First-principles data

r2SCAN+rVV10 run on unsupported 8-cation-layer (011) slab cleaved from ferroelectric o-Hf₀.₅Zr₀.₅O₂ (Pca21), polar axis c, Hf and Zr in alternate planes, with 1 × (O replaced by NH) on each face per 37 Å² cell, faces named by its polarization as cut (remark: not checked against measurements; the film left that phase as it relaxed, and what it became depends on the search; sensitive to the arrangement of H) finished: vacuum level at the polarization's positive face minus that at its negative face = -0.03 eV
r2SCAN on r2SCAN+rVV10 geometries run on unsupported 6-cation-layer (001) slab cleaved from ferroelectric o-ZrO₂ (Pca21), polar axis: c, cell area: 27 Å², HF uptake: 1 per face per cell, face labels: as-cut polarization (remark: not checked against measurements; the film left that phase as it relaxed, and what it became depends on the search; sensitive to the arrangement of H) finished: vacuum level at the polarization's positive face minus that at its negative face = -0.20 eV
r2SCAN on r2SCAN+rVV10 geometries run on a free-standing (101) film of 8 cation layers cut from polar orthorhombic (Pca21) HfO2, polar axis c, with 1 NH3 taken up on each face per 36 Å² cell (remark: not checked against measurements; it may have no barrier to the lower form; sensitive to the arrangement of H; only metastable) finished: vacuum level at the polarization's positive face minus that at its negative face = -2.25 eV